According to harmonic transition-state theory on rev-vdW-DF2, the reaction CHCHCCHCHC* → CCHCHCCHC* + H* on Si-terminated C49-TiSi2(021) (axes a < c < b) (remark: this method missed its lab check on barriers; the surface itself rearranges) has a log10 of the forward rate constant in s⁻¹ (200 °C) of 5.7, a log10 of the forward rate constant in s⁻¹ (300 °C) of 7.1 and a log10 of the forward rate constant in s⁻¹ (400 °C) of 8.2.
According to harmonic transition-state theory on optB88-vdW//rev-vdW-DF2, the reaction CH3CCHC(C)O* → CH3CCHCC* + O* on Mo(321) (remark: the same calculation in rev-vdW-DF2 missed its lab check on barriers) has a log10 of the forward rate constant in s⁻¹ (200 °C) of 7.3, a log10 of the forward rate constant in s⁻¹ (300 °C) of 8.3, a log10 of the forward rate constant in s⁻¹ (400 °C) of 9.0 and a log10 of the backward rate constant in s⁻¹ (300 °C, per site at unit coverages) of -6.1.